First-principles data

1. ordered Cd₀.₂Mg₀.₈O (No. 119): SCAN (remark: doubtful) directionally averaged hole effective mass (harmonic mean) 1.618 m₀
2. K₅F₃Cl₂ (No. 166), at 3 GPa: LDA directionally averaged hole effective mass (harmonic mean) 1.973 m₀
3. Ga₂InSb₂As (No. 156), at 6 GPa: PBEsol (remark: doubtful: the gap is so narrow that the bands may be inverted) directionally averaged hole effective mass (harmonic mean) 0.068 m₀
4. Sc3C2Cl (P-3m1): PBEsol (remark: doubtful) directionally averaged hole effective mass (harmonic mean) 0.361 m₀
5. PdRb₂C₂ (No. 164): PBEsol+SOC (remark: doubtful) directionally averaged hole effective mass (harmonic mean) 0.632 m₀
6. V₂LaLiO₇ (No. 119), uniaxially strained by +3% along [110]: PBEsol+U directionally averaged hole effective mass (harmonic mean) 1.440 m₀, total energy per atom referenced to zero strain 6.469 meV per atom, applied uniaxial stress (σ > 0 for tension) 5.987 GPa
7. aluminum tantalate (AlTaO₄) (No. 60): LDA directionally averaged hole effective mass (harmonic mean) 1.422 m₀
8. ordered Hf₀.₂₅Ti₀.₇₅O₂ (No. 8): PW91 (remark: doubtful) directionally averaged hole effective mass (harmonic mean) 4.553 m₀